First-principles data

We ran HSE06 on r²SCAN geometries on an O atom (bonded to 2 Ga and 1 Zn at 1.82 to 1.91 Å) in a-InGaZnO4 (low density, 5.53 g/cc) (defect-free, melt-quenched sample 2) (remark: such values missed their lab check; a learned potential made the glass) and found that its ¹⁷O quadrupole coupling constant (C_Q) is 5.14 MHz.